First-principles data

r²SCAN+U predicts that perovskite rubidium manganese fluoride has a shortest Mn–F distance of 2.12 Å and a shortest Rb–F distance of 3.00 Å.
r²SCAN+rVV10 predicts that Al2CdCl8 in Pc has a shortest Al–Cl distance of 2.08 Å and a shortest Cd–Cl distance of 2.60 Å.